Within r2SCAN, Mg3Zn5S8 (space group Pm) (remark: doubtful: it includes the strain energy of another functional's geometry) is found to have an E_f of -1.21 eV per atom.

fluorite CaF₂ was studied in PBE, where its E_f equals -3.93 eV per atom. Experiment gives it a formation enthalpy of -1228 kJ/mol (fluorite, 298.15 K).

In₆PAs₅ (space group Pm) was studied in PBE+D3(BJ) (remark: doubtful: it includes the strain energy of another functional's geometry), where its E_f equals -0.17 eV per atom.

Within PET-OMat-S (machine-learned potential), CoNiGeSi (space group P2₁) is found to have an E_f of -0.33 eV per atom.